When an isolated system of one neutral lanthanum atom and one neutral osmium atom (lowest potential curve found, separated-atom asymptote set to zero) is calculated with scalar-relativistic LDA (remark: not checked against measurements; lacks spin-orbit coupling, which matters here), the interatomic potential at 1.8 Å is -4.095 eV and the interatomic potential at 2 Å is -7.255 eV.
We ran scalar-relativistic CCSD(T) on an isolated system of one neutral neon atom and one neutral osmium atom (lowest potential curve found, separated-atom asymptote set to zero) (remark: not checked against measurements; lacks spin-orbit coupling, which matters here) and found that its interatomic potential at 1.5 Å is 9.246 eV, its interatomic potential at 1.6 Å is 6.356 eV, its interatomic potential at 1.8 Å is 2.973 eV, its interatomic potential at 2 Å is 1.499 eV, its interatomic potential at 2.2 Å is 0.819 eV and its interatomic potential at 2.4 Å is 0.465 eV.
When an isolated system of one neutral sulfur atom and one neutral potassium atom (lowest potential curve found, separated-atom asymptote set to zero) is calculated with scalar-relativistic ωB97M-V (remark: not checked against measurements), the interatomic potential at 0.45 Å is 970.7 eV, the interatomic potential at 0.5 Å is 730.1 eV, the interatomic potential at 0.6 Å is 445.6 eV, the interatomic potential at 0.7 Å is 294.4 eV, the interatomic potential at 0.8 Å is 199.3 eV and the interatomic potential at 0.9 Å is 130.4 eV.
We ran scalar-relativistic LDA on an isolated system of one neutral rubidium atom and one neutral iodine atom (lowest potential curve found, separated-atom asymptote set to zero) (remark: not checked against measurements) and found that its interatomic potential at 2.2 Å is 1.163 eV, its interatomic potential at 2.4 Å is -1.495 eV and its interatomic potential at 2.6 Å is -2.881 eV.